Computed values

When BaTeS3 (Pnma) is calculated with PET-MAD-S 1.6 (machine-learned potential), the volume is 28.7 Å³ per atom.
We ran HSE06 hybrid DFT on a S-for-Te substitution (STe) in chalcopyrite AgAlTe₂ (1 in 16) and found that its calculated width of the largest electronic gap close to EF is 2.058 eV and its calculated HOMO-LUMO gap is 2.058 eV. Measurements on undoped AgAlTe2 (I-42d) find a band gap of 2.27 eV.
We ran HSE06 hybrid DFT on the neutral Ni vacancy (VNi) (next to 2 Co, 3 Ni and 6 Si) in Co₃Ni₃Si₄ (Pmm2, No. 25) (30-atom cell) and found that its DOS within ~0.4 eV of EF is 0.257 states/eV per atom, its spin polarization near the Fermi level is -1.38 %, its net spin magnetic moment per cell is 12.08 μB and its max. atomic spin moment ms is 1.893 μB.
We ran r2SCAN meta-GGA on V8CdIr7 (Fmmm) (close pair) and found that its closest separation of the Cd atom pair is 2.767 angstrom.
When Se substituting for O (site 1 of 2) in Nb4O5 (P42/nmc) (1 in 20) is calculated with PBEsol+DMFT, the largest long-lived d-shell local moment in the paramagnetic state is 0.125 μB and the maximum short-time (τ = 0) d-shell moment is 1.601 μB.
When a Ta-for-Sc substitution (TaSc) in Co₃Sc₂Zr (P4/mmm, No. 123) (1 in 8) is calculated with HSEsol (remark: doubtful), the net spin magnetic moment per cell is 6.916 μB.
We ran DFT (PBEsol) on a Ni-for-Cu substitution (NiCu) in Co₂CuNb (Fm3̄m, No. 225) (1 in 8) and found that its DOS within ~0.4 eV of EF is 0.719 states/eV per atom.
When the Cl₃CoTl(101̄0) surface (P6₃/mmc, No. 194) (11.7 Å film) is calculated with r2SCAN meta-GGA, the average nearest-neighbor distance is 2.581 angstrom and the geometric slab thickness excluding atomic radii is 9.646 angstrom.
We ran r2SCAN meta-GGA on the Ge₂Ru₂Sr(101) surface (I4/mmm, No. 139) (7.9 Å film) and found that its work function φ is 4.49 eV.
When the Fe₂Sb₃(101̄1) surface (R3̄c, No. 167) (7.8 Å film) is calculated with HSE06 hybrid DFT, the DOS within ~0.2 eV of EF is 0.201 states/eV per atom, the spin polarization near the Fermi level is 59.33 % and the max. atomic spin moment ms is 3.019 μB.
When the neutral Pd vacancy (VPd) (site 2 of 2) in Cu₃Pd₄Pt (Pmma, No. 51) (32-atom cell, from the pure elements) is calculated with r2SCAN meta-GGA, the formation enthalpy is 1.42 eV.
We ran HSE06 hybrid DFT on a neutral P-on-Pb antisite (PPb) in KPPb (P6₃mc, No. 186) (24-atom cell) and found that its calculated width of the largest electronic gap close to EF is 0.283 eV and its calculated HOMO-LUMO gap is 0.000 eV.